Simulation summary

rev-vdW-DF2 run on CO2-III in Cmce, +2.4% uniaxial strain along [100], other dimensions held finished: electron effective mass = 0.73 electron masses